Calculated properties

- Zr₂TiNb₃N₆ (P3m1, no. 156), neutral V_{N} defect (site 1 of 6), calculated in a cell of 48 atoms: vdW-DF3-opt1 density of states within about 0.4 eV of the Fermi level 0.381 states/eV per atom
- YCuAl2 (C2/m), neutral O interstitial, 36-atom cell: PBEsol+U density of states within about 0.4 eV of the Fermi level 0.479 states/eV per atom
- ZrNbMo (Imma, no. 74), neutral Nb_{Zr} defect, calculated in a cell of 36 atoms: DFT-r2SCAN density of states within about 0.4 eV of the Fermi level 0.996 states/eV per atom
- Zr5TiZn4 (P4/mmm): vdW-DF density of states within about 0.4 eV of the Fermi level 0.850 states/eV per atom
- Sc₂CS (R-3m, no. 166): DFT-PBEsol density of states within about 0.4 eV of the Fermi level 0.096 states/eV per atom
- NbPdSi (Pnma, no. 62), Au_{Pd} defect, 1 in every 8 substituted: TM density of states within about 0.4 eV of the Fermi level 0.551 states/eV per atom
- Nb₂PdS₆ (C2/m, no. 12): rVV10 density of states within about 0.4 eV of the Fermi level 0.176 states/eV per atom, shear modulus (Hill average) 23.96 GPa, Young's modulus (Hill average) 61.43 GPa, Poisson's ratio (Hill average) 0.282
- HfNb₁₁ (C2/m, no. 12): DFT-PBEsol density of states within about 0.4 eV of the Fermi level 1.410 states/eV per atom